- Ru4Ge3Si [R3], -2.25% biaxial strain in the (0001) plane: SevenNet-0+D3(BJ) (machine-learned potential) atomic volume 13.4 Å^3/atom
- trigonal InGa2AlSe4 (indium gallium aluminum selenide) [P3m1]: PET-OMat-S+D3(BJ) (machine-learned potential) atomic volume 25.7 Å^3/atom
- tetragonal Ba3ZrHf2O9 (barium zirconium hafnium oxide) [P4/mmm]: MACE-MPA-0 (machine-learned potential) atomic volume 15.1 Å^3/atom
- rhombohedral PI3 [R-3]: rev-vdW-DF2 atomic volume 36.8 Å^3/atom
- HgSbS2 [P3m1]: GGA-PBE atomic volume 30.1 Å^3/atom
- rhombohedral Li7VO6 (lithium vanadium oxide) [R3]: GGA-PBEsol atomic volume 8.5 Å^3/atom
- tetragonal CsTlI2 (cesium thallium iodide) [P4/mmm]: GGA-PBE atomic volume 44.8 Å^3/atom
- triclinic SbAsNb2O8 [P1]: r²SCAN atomic volume 13.5 Å^3/atom